| Crystal | Case | Method | ²⁷Al quadrupolar coupling constant [MHz] | Quadrupolar asymmetry parameter ηQ | net unpaired spin inside the atomic Voronoi polyhedron [electrons] |
|---|---|---|---|---|---|
| corundum (Al₂O₃) | technetium replacing aluminum, charge -1, spin 1/2, about C3 symmetry, nucleus: Al with 6 O at 1.81 to 1.99 Å, 3.52 Å from the atom with the most spin, mean of 3 alike | DFT-HSE06 | -4.49 | 0.54 | 0.000 |